DFT results

CaFe2SiP (I4mm) by PBEsol -> elastic modulus C33 162.1 GPa, elastic modulus C44 93.43 GPa, Poisson's ratio from the Hill-averaged bulk and shear moduli 0.205, polycrystalline longitudinal sound velocity 6.977 km/s, transverse acoustic velocity vT in polycrystalline form 4.249 km/s, elastic Debye temperature θD 576.8 K